Calculated properties

formula, space group, case, functional, result
Na2LiTlI4, Cmmm, -0.5% biaxial strain in the (010) plane, r2SCAN, lowest ω_opt(Γ) (< 0 if imaginary) 33.93 cm⁻¹; average high-frequency dielectric constant 3.912; n∞ (orientational average) 1.978
KTl2AlF6, Fm-3m, -, BLYP, lowest ω_opt(Γ) (< 0 if imaginary) -48.18 cm⁻¹